CHCHCHC on the (110) surface of tungsten was studied in rev-vdW-DF2, where its shortest bond from adsorbate C to surface W equals 2.02 Å, its longest C-C bond length within the adsorbate equals 1.49 Å and its longest C-H bond length within the adsorbate equals 1.12 Å.